cubic BiY4Sb3 (Pm-3m) was studied in AM05 (remark: doubtful: it includes the strain energy of another functional's geometry), where its excess enthalpy over a mechanical mixture of Fm-3m YBi and Fm-3m YSb equals 3.666 meV/atom.